Computed values

HSE06 hybrid DFT predicts that a Rh atom occupying a Hf lattice site in ferroelectric orthorhombic hafnia has a shortest Rh–O separation, defect charge -5 of 2.05 Å and a displacement of Rh from the lattice site in charge state -5 of 1.25 Å. DD-RSH-CAM predicts that a Rh atom occupying a Hf lattice site in HZO (HfZrO$_{4}$) (Cmmm) has a shortest Rh–O separation, defect charge -3 of 2.25 Å, a displacement of Rh from the lattice site in charge state -3 of 0.00 Å, a shortest Rh–O separation, defect charge -5 of 1.97 Å and a displacement of Rh from the lattice site in charge state -5 of 1.30 Å.